DD-r²SCANH run on LaSH (space group P-6m2), external pressure of 12 GPa finished: theoretical band gap = 3.1 eV
rVV10 run on V2Sn3Se10 (space group P-3m1) finished: magnetic moment = 0.2 μB/atom
r2SCAN meta-GGA run on Cd3AsCl3 (space group Pm) finished: electron effective mass = 0.21 m_e
HSE06 hybrid DFT run on TiIrNi2Ge2 (space group P4mm) finished: density of states within about 0.2 eV of the Fermi level = 0.730 states/eV per atom, elastic constant C11 = 220.3 GPa, elastic constant C12 = 170.0 GPa, elastic constant C13 = 188.2 GPa, elastic constant C33 = 262.6 GPa, elastic constant C44 = -122.8 GPa
N12 run on WNi8 (space group I4/mmm), +1.2% uniaxial strain along [100] finished: theoretical band gap = 0.0 eV
r2SCAN meta-GGA run on B2 WMo, -1% (001) biaxial strain finished: lowest optical phonon at the zone centre (negative if imaginary) = 191.9 cm⁻¹
r²SCAN+rVV10 run on Al2B5N4As3 (space group R3m) finished: density of states within about 0.4 eV of the Fermi level = 0.112 states/eV per atom
DFT-LDA run on MnGa2Al6 (space group P-62m), uniaxially strained by -1% along [0001] finished: density of states within about 0.2 eV of the Fermi level = 0.304 states/eV per atom
HSE06 hybrid DFT run on PdIrNi2Ge2 (space group P-6m2) finished: theoretical band gap = 0.0 eV
HSE06+D3 run on Cl (space group C2/m) finished: theoretical band gap = 3.8 eV
MACE-MPA-0 (machine-learned potential) run on YFeB (space group P4/nmm), +3% (001) biaxial strain finished: volume = 17 Å³/atom
HISS run on Sr2WTiO6 (space group C2/m), uniaxially strained by -2.4% along [100] finished: volume = 12 Å³/atom